Crystal  Space group  System  Theory  Remark  Result
GaO3Sc  #155  -  revPBE  doubtful  hole effective mass mh* harmonically averaged over directions 1.469 mₑ
Al3B5GaN12Sc3  #157  -  PBEsol  -  hole effective mass mh* harmonically averaged over directions 0.952 mₑ; maximum zone-centre phonon frequency ω_max of the modelled cell 1095 cm^-1
Be2Br3Cl  #8  -  rev-vdW-DF2  -  hole effective mass mh* harmonically averaged over directions 2.962 mₑ; E_mix (ref. BeCl2 and BeBr2, both Ibam) 2.811 meV atom⁻¹
GeLi4O6Si  #8  -  PBE  -  hole effective mass mh* harmonically averaged over directions 2.760 mₑ
O5SY4  #18  -  LDA  -  hole effective mass mh* harmonically averaged over directions 1.051 mₑ
Na2Se2S  Cmc21  -  r²SCAN+rVV10  -  hole effective mass mh* harmonically averaged over directions 1.263 mₑ; E_mix (ref. Na2S3 and Na2Se3, both Cmc21) 29.11 meV atom⁻¹
SnGeSe2  P21/m  sheet, 1 layer  GLLB-SC  -  hole effective mass mh* harmonically averaged over directions 0.308 mₑ
silver tetrachloroaluminate (AgAlCl4)  #12  free-standing 2D crystal, 1-layer-thick film  PBE+D3  -  hole effective mass mh* harmonically averaged over directions 2.190 mₑ
Al6As3P2Sb  #8  -  PW91  -  hole effective mass mh* harmonically averaged over directions 0.302 mₑ
Ba4HfO12Sn2Zr  #139  -  optB88-vdW  doubtful  hole effective mass mh* harmonically averaged over directions 1.288 mₑ
BaSrZrSnO6  I-4  -  SCAN  doubtful  hole effective mass mh* harmonically averaged over directions 1.898 mₑ
SSeSi  #156  free-standing 2D crystal, 1-layer-thick film  r²SCAN+D3(BJ)  doubtful  hole effective mass mh* harmonically averaged over directions 0.403 mₑ
MgZnGe2O6  Cm  -  PBE  doubtful  hole effective mass mh* harmonically averaged over directions 4.258 mₑ
W2S3Se  Cm  -  PBE+D3(BJ)  -  hole effective mass mh* harmonically averaged over directions 0.670 mₑ
SSeSn  #8  -  PBE+D3(BJ)  doubtful  hole effective mass mh* harmonically averaged over directions 0.733 mₑ
GeSc4SnTe8  #21  -  AM05  doubtful: the gap is so narrow that the bands may be inverted  hole effective mass mh* harmonically averaged over directions 0.485 mₑ
Cd2Cl6CsK  #225  -  LDA  doubtful  hole effective mass mh* harmonically averaged over directions 0.536 mₑ
MoSSe3W  #31  -  LDA  -  hole effective mass mh* harmonically averaged over directions 0.861 mₑ
KNaNbO6Ta  #216  -  PBE  doubtful  hole effective mass mh* harmonically averaged over directions 1.579 mₑ
Sb7AsS12  Pm  -  GLLB-SC  doubtful  hole effective mass mh* harmonically averaged over directions 0.812 mₑ
Cs2FI  #127  -  PBEsol  -  hole effective mass mh* harmonically averaged over directions 0.730 mₑ; polycrystalline shear modulus in the Voigt-Reuss-Hill approximation 6.21 GPa; VRH-averaged elastic modulus E 16.01 GPa; second-order elastic constant C11 19.44 GPa; second-order elastic constant C12 8.00 GPa
Br3F3In2Rb2  #160  -  LDA  -  hole effective mass mh* harmonically averaged over directions 1.481 mₑ
Zn6Ga2AlBN8  P1  -  SCAN  -  hole effective mass mh* harmonically averaged over directions 1.078 mₑ
Ge2SSe  #11  free-standing 2D crystal, 3-layer-thick film  WC  -  hole effective mass mh* harmonically averaged over directions 0.757 mₑ